| formula | space group | functional | remark | energy of mixing from Mg6ZnGa2 and Mg6ZnIn2 in the P-62m structure [meV/atom] |
|---|---|---|---|---|
| Mg₁₂Zn₂In₃Ga | P6̄, #174 | MS2 | doubtful: it includes the strain energy of another functional's geometry | 0.362 |